Relaxed structures from a DFT study of a Ga vacancy near the interface of Al2SiO5 on GaN(0001)

They can include metastable forms and reference structures, such as a clean host or a free molecule. Learned potentials proposed many of the starting structures, and made any amorphous part.

A periodic cell (Al60Ga149H8N150O152Si30, charge -1, net moment 2 μB), relaxed in HSE06:
549
Lattice="11.037 11.47 0 -11.92 11.47 0 0.5053 -0.5656 23.5528" pbc="T T T"
N 7.23 8.6 0.043
N -8.336 12.4 0.042
N 3.143 12.394 0.04
N 0.463 1.662 0.065
N 2.679 3.963 0.069
N -3.41 5.551 0.086
N -1.199 7.841 0.073
N -4.246 8.601 0.059
N -10.488 10.136 0.055
N 0.996 10.13 0.051
N -2.098 10.867 0.085
N 9.375 10.867 0.088
N 0.026 13.13 0.071
N 2.252 15.433 0.102
N -3.849 17.012 0.068
N -1.644 19.313 0.079
Ga 3.633 7.523 0.483
Ga -3.465 12.191 0.501
Ga 8.015 12.194 0.501
Ga -6.539 12.974 0.514
Ga 4.941 12.963 0.498
Ga 3.19 19.008 0.548
Ga 1.419 5.288 0.634
Ga -1.608 6.002 0.624
Ga -4.789 6.823 0.635
Ga -5.633 9.836 0.573
Ga 5.844 9.825 0.561
Ga -8.664 10.566 0.606
Ga 2.82 10.55 0.6
Ga -4.359 15.196 0.551
Ga 7.129 15.201 0.553
Ga -7.419 15.973 0.637
Ga 4.064 15.986 0.59
Ga 0.974 16.768 0.642
Ga -2.059 17.471 0.628
Ga -5.25 18.276 0.596
Ga -0.794 3 0.653
Ga 0.586 8.322 0.663
Ga -2.544 9.078 0.731
Ga -11.815 11.383 0.727
Ga -0.332 11.374 0.725
Ga -9.676 13.676 0.707
Ga 1.799 13.661 0.7
Ga -1.239 14.468 0.657
Ga 0.139 19.803 0.669
Ga -2.996 20.547 0.733
N 3.423 7.743 2.423
N -3.884 3.737 2.52
N -7.865 7.56 2.542
N -5.63 9.868 2.536
N 5.848 9.888 2.53
N -3.444 12.148 2.483
N 8.026 12.159 2.484
N -6.507 12.886 2.483
N 4.954 12.918 2.481
N -4.316 15.193 2.515
N -7.436 15.848 2.499
N -4.96 18.347 2.506
N -0.797 2.975 2.597
N 1.419 5.285 2.581
N -1.657 6.034 2.579
N -4.758 6.804 2.59
N 0.551 8.328 2.596
N -2.535 9.095 2.646
N -8.723 10.615 2.564
N 2.758 10.626 2.561
N -11.83 11.374 2.642
N -0.343 11.373 2.641
N -9.65 13.648 2.623
N 1.849 13.664 2.623
N -1.23 14.443 2.601
N 4.068 15.968 2.559
N 0.988 16.764 2.591
N -2.087 17.501 2.582
N 0.116 19.801 2.6
N -2.971 20.576 2.648
Ga -2.57 2.467 3.179
Ga 2.801 4.012 3.188
Ga -0.332 4.758 3.218
Ga -3.434 5.521 3.187
Ga -6.535 6.288 3.177
Ga -1.211 7.811 3.238
Ga -4.325 8.588 3.211
Ga 7.154 8.633 3.246
Ga -7.4 9.343 3.181
Ga 4.1 9.369 3.211
Ga -10.475 10.118 3.241
Ga 1.006 10.107 3.241
Ga -2.127 10.893 3.229
Ga 9.352 10.902 3.233
Ga -5.205 11.65 3.173
Ga 6.274 11.665 3.175
Ga -8.271 12.409 3.189
Ga 3.202 12.4 3.203
Ga -3.016 13.927 3.179
Ga -6.118 14.729 3.156
Ga 5.391 14.699 3.167
Ga 2.309 15.468 3.201
Ga -0.773 16.23 3.222
Ga -3.863 16.943 3.215
Ga 1.44 18.533 3.24
Ga -1.652 19.282 3.24
Ga 0.529 1.699 3.256
Ga 1.857 7.025 3.26
Ga 0.085 13.166 3.256
N -2.555 2.463 5.136
N -3.431 5.523 5.146
N -6.532 6.29 5.137
N -7.406 9.35 5.147
N -5.196 11.647 5.137
N 6.279 11.654 5.136
N -2.994 13.93 5.136
N -6.08 14.695 5.124
N 5.392 14.7 5.126
N 0.537 1.694 5.203
N 2.744 3.989 5.155
N -0.334 4.759 5.165
N 4.959 6.316 5.231
N 1.867 7.063 5.188
N -1.211 7.828 5.184
N -4.321 8.591 5.163
N 7.164 8.607 5.175
N 4.074 9.363 5.152
N -10.489 10.121 5.189
N 0.99 10.12 5.188
N -2.112 10.888 5.175
N 9.367 10.893 5.178
N -8.286 12.4 5.155
N 3.19 12.404 5.16
N 0.098 13.164 5.201
N 2.304 15.459 5.159
N -0.772 16.227 5.167
N -3.864 16.989 5.154
N 1.429 18.532 5.185
N -1.65 19.299 5.186
Ga 4.528 4.563 5.713
Ga 0.098 -0.086 5.832
Ga 2.321 2.22 5.801
Ga -0.788 2.977 5.787
Ga -3.88 3.736 5.767
Ga 1.446 5.265 5.793
Ga -1.657 6.034 5.777
Ga -4.769 6.799 5.769
Ga 6.675 6.792 5.754
Ga 3.677 7.543 5.78
Ga -7.834 7.57 5.797
Ga 0.562 8.338 5.829
Ga -2.553 9.098 5.796
Ga 8.927 9.101 5.804
Ga -5.649 9.868 5.789
Ga 5.829 9.865 5.803
Ga -8.72 10.625 5.816
Ga 2.756 10.618 5.824
Ga -0.345 11.378 5.83
Ga -3.439 12.159 5.794
Ga 8.042 12.16 5.797
Ga -6.526 12.936 5.77
Ga 4.951 12.925 5.781
Ga 1.87 13.68 5.812
Ga -1.235 14.446 5.788
Ga -4.333 15.204 5.767
Ga 4.07 15.98 5.773
Ga 0.991 16.742 5.797
Ga -2.104 17.505 5.782
Ga 0.115 19.813 5.828
N -0.784 2.978 7.739
N -3.879 3.734 7.722
N 4.501 4.501 7.721
N 1.434 5.276 7.744
N -1.649 6.039 7.721
N -4.775 6.797 7.72
N 6.728 6.808 7.737
N -7.833 7.564 7.744
N -5.653 9.868 7.745
N -3.423 12.157 7.746
N 8.054 12.16 7.747
N -6.536 12.928 7.725
N 4.941 12.934 7.729
N -1.222 14.447 7.74
N -4.316 15.202 7.725
N 4.062 15.982 7.726
N 0.997 16.745 7.745
N -2.082 17.509 7.724
N 0.089 -0.094 7.798
N 2.304 2.202 7.779
N 3.631 7.582 7.756
N 0.563 8.361 7.783
N -2.55 9.095 7.751
N 8.936 9.1 7.756
N 5.827 9.874 7.755
N -8.731 10.615 7.784
N 2.746 10.622 7.789
N -0.353 11.375 7.796
N 1.864 13.676 7.783
N 0.128 19.829 7.782
Ga -3.427 5.534 8.305
Ga -5.206 11.668 8.341
Ga 6.274 11.667 8.348
Ga -6.105 14.723 8.349
Ga -3.868 17.006 8.305
Ga 0.527 1.7 8.387
Ga -2.542 2.476 8.372
Ga 2.763 4.007 8.377
Ga -0.323 4.761 8.352
Ga -6.534 6.282 8.397
Ga 4.946 6.282 8.352
Ga 1.892 7.06 8.385
Ga -1.205 7.825 8.36
Ga -4.326 8.581 8.358
Ga 7.158 8.579 8.365
Ga -7.41 9.33 8.423
Ga 4.067 9.327 8.43
Ga -2.13 10.869 8.421
Ga 9.351 10.871 8.424
Ga -8.278 12.397 8.401
Ga 3.199 12.395 8.409
Ga 0.081 13.167 8.391
Ga -2.987 13.946 8.371
Ga 5.381 14.719 8.361
Ga 2.312 15.476 8.39
Ga -0.767 16.23 8.354
Ga 1.448 18.53 8.386
Ga -1.645 19.295 8.362
Ga -10.487 10.14 8.468
Ga 0.99 10.137 8.469
N -3.406 5.547 10.232
N -3.841 17.014 10.235
N -2.529 2.494 10.334
N -0.313 4.755 10.305
N 4.939 6.259 10.341
N 1.891 7.054 10.322
N -1.173 7.813 10.299
N -4.338 8.568 10.299
N 7.145 8.574 10.31
N -5.209 11.696 10.268
N 6.269 11.701 10.272
N -2.968 13.96 10.334
N -6.103 14.734 10.306
N 5.373 14.737 10.309
N -0.75 16.224 10.307
N 1.454 18.525 10.32
N -1.611 19.283 10.301
N 0.504 1.694 10.355
N 2.737 4.004 10.356
N -6.54 6.259 10.358
N -7.409 9.299 10.379
N 4.071 9.303 10.386
N -2.169 10.859 10.403
N 9.309 10.863 10.405
N -8.28 12.387 10.376
N 3.198 12.389 10.38
N 0.063 13.164 10.357
N 2.299 15.476 10.36
N -10.5 10.172 10.486
N 0.977 10.172 10.486
Ga -3.88 3.794 10.85
Ga -1.647 6.039 10.845
Ga -4.323 15.263 10.847
Ga -2.089 17.509 10.845
Ga 2.289 2.207 10.878
Ga 1.433 5.3 10.949
Ga -4.76 6.778 10.883
Ga 6.715 6.774 10.87
Ga 0.582 8.322 10.939
Ga -5.635 9.885 10.893
Ga 5.844 9.886 10.899
Ga -6.516 12.941 10.93
Ga 4.962 12.939 10.937
Ga 1.846 13.676 10.883
Ga 0.14 19.794 10.941
Ga -0.776 3.007 10.97
Ga 4.499 4.51 11.022
Ga -2.57 9.018 10.994
Ga 8.911 9.021 11
Ga -0.435 11.408 11.042
Ga 11.044 11.411 11.041
Ga -3.482 12.187 10.956
Ga 7.998 12.189 10.958
Ga -1.22 14.477 10.972
Ga 4.057 15.977 11.038
Ga 0.991 16.772 10.953
Ga -7.841 7.523 11.105
Ga 3.641 7.516 11.095
Ga -8.663 10.597 11.106
Ga 2.815 10.593 11.109
H -2.461 8.656 12.481
H -2.875 20.139 12.487
O -5.476 10.334 12.608
O 6.001 10.354 12.611
O 2.233 2.09 12.743
O -3.907 3.832 12.699
O -1.687 5.671 12.692
O -4.631 6.409 12.671
O 1.792 13.565 12.746
O -4.346 15.301 12.698
O -2.124 17.144 12.693
O -5.069 17.88 12.662
O 0.958 8.189 12.752
O -3.578 12.559 12.827
O 7.901 12.564 12.829
O -6.465 13.293 12.795
O 5.011 13.298 12.798
O 0.517 19.656 12.754
O -0.396 0.383 12.897
O -0.372 3.162 12.88
O 4.157 4.162 12.905
O 1.179 5.459 12.854
O 3.56 7.075 12.878
O -8.189 10.463 12.88
O 3.289 10.466 12.881
O -0.837 11.854 12.897
O -0.813 14.633 12.88
O 3.715 15.636 12.913
O 0.742 16.928 12.856
O 3.119 18.547 12.883
Al -4.811 13.738 13.41
Al 6.667 13.739 13.414
Al 0.616 1.781 13.508
Al -0.34 4.836 13.48
Al -3.284 5.433 13.495
Al 0.173 13.253 13.511
Al -0.781 16.307 13.481
Al -3.725 16.903 13.491
Al -8.055 13.717 13.593
Al 3.421 13.716 13.601
Al 2.151 6.657 13.777
Al 1.709 18.128 13.782
Al -2.419 11.665 13.879
Al 9.06 11.665 13.877
O -3.337 10.101 14.001
O 8.143 10.1 13.997
Si -5.022 10.078 14.091
Si 6.457 10.082 14.091
Si 0.553 8.82 14.181
Si 0.113 20.291 14.182
Al -5.116 7.045 14.273
Al 6.359 7.046 14.26
Si 4.277 4.77 14.432
O -10.141 10.201 14.448
O 1.338 10.2 14.449
Si -8.611 10.809 14.376
Si 2.867 10.809 14.377
Si 3.836 16.24 14.44
O -0.982 8.89 14.469
O -1.421 20.354 14.478
O -3.344 7.042 14.606
O -5.522 8.649 14.621
O 5.955 8.65 14.612
O -8.465 12.378 14.648
O -3.789 18.512 14.602
O 3.01 12.376 14.65
O 5.557 5.609 14.823
Al -2.642 8.641 14.837
Al 8.835 8.639 14.834
O 5.118 17.077 14.831
O -2.725 4.49 14.873
O -3.159 15.963 14.87
O 2.951 5.513 15.091
O 1.154 7.537 15.07
O -4.801 13.873 15.083
O 6.668 13.876 15.086
O -7.824 14.728 15.125
O 3.652 14.729 15.131
O 2.512 16.986 15.096
O 0.717 19.009 15.074
O 0.78 1.712 15.181
O -5.438 11.182 15.16
O 6.046 11.182 15.166
O 0.341 13.189 15.184
O -0.288 5.253 15.257
O -0.723 16.724 15.258
O -2.2 12.23 15.459
O 9.272 12.231 15.457
O -7.921 10.291 15.833
O 3.558 10.292 15.834
Si -1.713 4.763 16.023
Si -2.15 16.234 16.02
Al 0.105 6.757 16.427
O -2.859 9.245 16.405
O 8.615 9.241 16.403
Al -0.336 18.231 16.43
Al 1.081 0.841 16.575
Al -6.299 11.095 16.646
Al 5.175 11.1 16.645
Al 0.637 12.303 16.57
Si -5.238 13.907 16.578
Si 6.235 13.909 16.581
Al -8.271 13.866 16.728
Al 3.195 13.875 16.739
O -1.375 3.373 16.841
O -6.602 12.987 16.831
O 4.87 12.991 16.837
O -1.81 14.844 16.837
O -10.695 10.594 16.884
O 0.783 10.59 16.881
O 1.76 3.515 16.951
Al 2.776 5.037 16.953
O -1.777 6.114 16.954
Al -2.426 12.83 17.008
Al 9.049 12.826 17.008
O 1.333 14.985 16.953
Al 2.341 16.517 16.961
O -2.215 17.586 16.951
O -5.324 15.356 17.224
O 6.158 15.356 17.232
O -9.215 12.46 17.3
O 2.259 12.458 17.302
O 1.47 6.185 17.41
O -0.305 8.16 17.386
Al -8.812 10.644 17.384
Al 2.665 10.643 17.384
O 1.029 17.658 17.415
O -0.746 19.634 17.387
O -4.137 13.082 17.531
O 7.337 13.082 17.534
Al 0.227 3.247 17.685
O 4.001 3.877 17.736
O 3.895 6.606 17.692
O -4.765 6.77 17.748
Al -0.206 14.715 17.677
O 3.563 15.356 17.745
O 3.452 18.078 17.696
O 6.716 6.772 17.754
Si -3.326 9.701 17.823
Si 8.153 9.699 17.822
O -4.936 10.135 17.764
O 6.543 10.132 17.767
O -0.171 1.394 17.871
O -0.608 12.862 17.868
Si 0.406 9.429 17.966
Si -0.036 20.902 17.968
Al -3.042 6.73 18.228
O -9.444 9.057 18.188
O 2.035 9.056 18.183
O -7.257 10.802 18.205
O 4.221 10.802 18.204
O -2.543 11.189 18.226
O 8.935 11.187 18.222
Al -3.48 18.198 18.229
Al 2.418 7.322 18.445
Si -6.157 6.894 18.529
Si 5.319 6.888 18.528
Al 1.976 18.795 18.453
Al -6.371 15.538 18.598
Al 5.111 15.551 18.602
O -3.022 8.442 18.803
O 8.461 8.441 18.804
O -0.167 4.102 19.138
O -0.598 15.569 19.132
Al -6.03 10.059 19.217
Al 5.446 10.053 19.21
O -0.224 10.202 19.198
Al -1.163 11.625 19.247
Al 10.313 11.624 19.248
O -0.668 21.672 19.201
O -2.642 5.309 19.271
O -6.505 8.304 19.266
O 4.964 8.298 19.27
O -3.071 16.776 19.267
O -2.315 2.544 19.448
Al -4.377 13.199 19.399
Al 7.097 13.205 19.398
O -2.745 14.01 19.437
O 5.364 5.573 19.549
O -5.724 14.277 19.636
O 5.749 14.286 19.647
Si -2.142 15.55 19.648
O 4.929 17.054 19.556
Si -1.71 4.086 19.656
O 2.061 6.962 20.047
O -4.826 11.545 19.978
O 6.663 11.555 19.979
O 1.626 18.425 20.054
O -0.795 0.901 20.899
O -1.229 12.372 20.898
O -6.133 10.016 21.079
O 5.351 10.018 21.065
O 1.411 2.566 21.311
O -1.346 3.81 21.282
O 2.316 4.723 21.297
O -2.093 7.305 21.316
O 6.349 7.484 21.341
O -3.45 9.838 21.349
O 8.031 9.837 21.344
O -10.186 11.091 21.315
O 1.295 11.092 21.318
O -4.244 13.454 21.331
O 7.223 13.464 21.346
O 0.979 14.037 21.329
O -1.776 15.276 21.276
O 1.88 16.196 21.328
O -2.528 18.769 21.312
O -5.136 7.494 21.363
O -8.561 9.036 21.379
O 2.922 9.044 21.362
O -7.314 14.093 21.404
O 4.165 14.091 21.425
Al -2.04 2.144 21.537
Al -5.825 5.877 21.523
Al 5.657 5.864 21.507
O 0.28 6.023 21.473
Si 2.403 6.349 21.491
O 4.04 6.678 21.5
Al 4.602 8.435 21.522
O 0.231 8.642 21.468
Si -4.729 10.79 21.485
Si 6.754 10.79 21.478
Al -2.477 13.611 21.539
Si -5.682 14.404 21.527
Si 5.795 14.409 21.523
O -5.227 15.947 21.49
O 6.239 15.953 21.508
O -0.142 17.5 21.494
Si 1.961 17.827 21.507
O 3.598 18.152 21.514
O -0.212 20.115 21.471
Al 0.463 4.23 21.595
Al -6.879 8.438 21.555
Al 0.025 15.701 21.606
Al -3.557 8.128 21.717
Al 7.924 8.123 21.704
Al 0.829 0.991 21.767
Al 3.047 3.206 21.793
Si -9.965 9.59 21.836
Si 1.517 9.586 21.83
Al 0.389 12.459 21.769
Al 2.607 14.678 21.811
Si -0.608 7.311 21.872
Si -1.047 18.784 21.879
H -2.943 4.999 22.621
H -1.588 10.22 22.622
H 9.886 10.221 22.625
H -7.88 11.841 22.577
H 3.593 11.829 22.575
H -3.372 16.449 22.602
N 6.734 11.125 23.25
N -4.744 11.124 23.254
N -2.016 1.931 23.433
N 2.301 6.518 23.353
N -2.451 13.397 23.431
N -5.603 14.157 23.398
N 5.871 14.161 23.424
N 1.868 17.994 23.383
N 0.204 4.17 23.525
N -6.012 5.717 23.543
N 5.465 5.705 23.518
N -6.854 8.742 23.51
N 4.631 8.744 23.479
N -0.233 15.639 23.533
